Computed values

Cu/Ru(0001) under −1% strain at 200 °C and 100 Pa; RPBE; min. ΔEex with the 2nd layer 1.44 eV; O + H barrier height 1.19 eV
Cs2PdBr4 in P42/mnm; HSE06; computed electronic band gap 2.7 eV
threefold O beside Sn and La in polar HfO2 at Δμ(O) = −2 eV; HSE06 (remark: Fermi level 2 eV below the conduction edge); energy cost of forming the defect 0.454 eV
Ac2ZrSe5 in Pnma; r²SCAN; D_calc 7.28 g/cm^3; energy above the convex hull of competing phases -26 meV per atom; E_coh per atom 5.28 eV/atom
LaCuS2 in P21/c; HSE06; computed electronic band gap 2.2 eV
Si: silicon with 1 Ni, 1 P and 2 H added, and 2 Si removed, structure fb778c; PBEsol; energy relative to the initial configuration -0.39 eV
CsBaSb in Pnma, hydrogen interstitial defect (H_{i}); r2SCAN+rVV10, against HSE06's band edges; donor ionization energy 1.04 eV; Hi acceptor level above the VBM 0.85 eV; ionisation energy of the defect's deepest level with respect to the closer band edge 0.85 eV
Zn2ThSi4O12 in P4/nbm; r²SCAN; cell volume per atom 11 Å^3/atom